Calculated properties

A film with its surfaces parallel to the (10-11) planes of Ta5Nb2Ni6 (around 8 Å in thickness, indices relative to the ordered structure's axes, outermost Nb exchanged for Mo) was studied in HSE06, where its electronic DOS in a window of about ±0.2 eV centered on the Fermi energy equals 0.701 states/eV per atom. The (110) surface of Ta3Nb4Mn (P4/mmm) (4.5 Å film) was studied in r2SCAN (remark: doubtful: the cells may be in different spin or electronic states, so their differences needn't come from the stated change), where its electronic DOS in a window of about ±0.2 eV centered on the Fermi energy equals 0.995 states/eV per atom. The (110) facet of tetragonal Pt4NiAu (P4/mmm, No. 123) (7.8 Å thin film) was studied in PBEsol, where its electronic DOS in a window of about ±0.2 eV centered on the Fermi energy equals 1.472 states/eV per atom, its spin polarisation in the vicinity of the Fermi level equals -21.85 % and its highest spin magnetic moment among all atomic sites equals 0.750 μB. Sc2VC2 (C2/c) was studied in WC, where its electronic DOS in a window of about ±0.2 eV centered on the Fermi energy equals 0.564 states/eV per atom.